Calculated properties

HISS gives the (010) surface plane of Ba2CoN2 in C2/m (thickness t = 11.2 Å) a total magnetic moment per atom of 0.5 Bohr magnetons per atom.
vdW-DF3-opt1 gives Sb substituting for Cu (site 1 of 2) in kesterite Cu2ZnSnSe4 in I-4 (1 in 8) (remark: doubtful: it includes the strain energy of another functional's geometry) a substitution energy of 2.1 eV.
HSE gives a V_{S} (q = 0) center (next to 3 Cd and 1 Mg) in Mg2Cd4S3Se3 in P3m1 (calculated in a cell of 36 atoms) a calculated maximum gap around the Fermi energy of 1.967 eV and a calculated energy gap between occupied and unoccupied states of 1.967 eV.
r²SCAN predicts that a slab cut parallel to the (0001) plane of CrPd3Cu3 (around 11 Å in thickness, indices relative to the ordered structure's axes) (remark: not the ground state) has an average DOS within approximately ±0.2 eV of the Fermi level of 0.619 states/eV per atom, a near-E_F spin polarization of 61.46 % and a largest local spin magnetic moment μ_spin of 3.646 μ_B.
GGA-PBEsol gives the (11-20) surface plane of La4Zn3Ga in R-3m (thickness t = 10.4 Å) a surface energy γ of 0.9 J m⁻².
GGA-PBEsol gives Hf6RuIn2 in P-62m an average DOS within approximately ±0.4 eV of the Fermi level of 1.015 states/eV per atom.
PBEsol+DMFT gives Hf3Ta2NbC6 in P-1 a largest persistent d-electron local moment in the paramagnet of 0.062 μ_B and a largest instantaneous d-electron local moment of 1.651 μ_B.
HSE gives a Ca_{Mg} (q = 0) center in CaMgSn6 in P4/mmm (supercell size: 32 atoms, reference: pure elements) (remark: doubtful: it includes the strain energy of another functional's geometry) a formation energy of -1.7 eV.